Ta-site V in amorphous Ta<sub>40</sub>W<sub>35</sub>Si<sub>25</sub>, mean value over the sites sampled / r2SCAN (remark: a learned potential made the glass) / Bader charge on the V atom: 0.80 e / atomic volume of V from Bader analysis: 11.0 Å^3 / on-site magnetic moment of V: 0 Bohr magnetons / shortest interatomic distance from V: 2.44 angstrom
TiN (titanium(III) nitride) (Fm-3m, #225), (100) cleavage through a layer of substitutional V on Ti sites, 1 V per 4 primitive 2D cells (2.79 nm⁻²), neutral cell, 2.12 Å interlayer gap at the cut, mixed Ti/N termination on both sides, V at the relaxed free surface after fracture / r2SCAN / Bader charge on V: 1.56 e / d<sub>min</sub>(V-N): 1.997 angstrom / height h_V above the highest host surface atom: -0.17 angstrom / atomic magnetic moment of vanadium: 1.52 Bohr magnetons
Nb4N3 (I4/mmm), interstitial V / r2SCAN / Bader charge on V: 0.51 e / atomic magnetic moment of vanadium: 0 Bohr magnetons / relaxation volume ΔV<sub>rel</sub>: 13.9 Å^3 / d<sub>min</sub>(V-N): 2.17 angstrom / d<sub>min</sub>(V-Nb): 2.25 angstrom